Computed values

Sr2Pt4Ga3As (space group C222), substitutional Co on the Pt site (site 1 of 3), site fraction 1/12 | DFT-PBEsol (remark: doubtful: the cells may differ in a second way, such as a distortion that only some of them made, so their differences needn't come from the stated change) | density of states N(E) averaged over approximately E_F ± 0.4 eV: 0.442 states/eV per atom
U2Fe2Sn(100) surface (space group P4/mbm), 7.2 Å thick | DFT-PBEsol | density of states N(E) averaged over approximately E_F ± 0.2 eV: 1.791 states/eV per atom | DOS spin polarization near E_F: 22.09 %
Ti3Pd2 (space group P4/mmm) | DFT-PBEsol | density of states N(E) averaged over approximately E_F ± 0.2 eV: 1.126 states/eV per atom | arithmetic mean of the Voigt and Reuss shear moduli: 56.88 GPa | Hill-averaged Young's modulus: 152.5 GPa | C11: 238.3 GPa | C12: 92.12 GPa | C13: 140.5 GPa
MoPt3Pd3(0001) surface (space group P6_3/m), 4.5 Å thick | optB88-vdW | work function φ: 5.48 eV
AgCu8In3 (space group P3m1), neutral vacant In site (next to 12 Cu and 4 In), supercell of 36 atoms | DFT-r2SCAN | density of states N(E) averaged over approximately E_F ± 0.4 eV: 0.337 states/eV per atom
MgPb2S2Se (space group P3m1), (11-20) surface, 10.1 Å film | HSE03 | calculated electronic band gap: 1.34 eV
ZrRu2Sn (space group P4/mmm), neutral Sn vacancy, 32-atom cell | DFT-HSE06 | calculated electronic gap between occupied and empty levels: 0.000 eV
In2Ga2N3As (space group R3m), neutral N vacancy (next to 1 Ga), 32-atom cell, from the pure elements | PET-MAD-S 1.6 (machine-learned potential) | E_f: 1.65 eV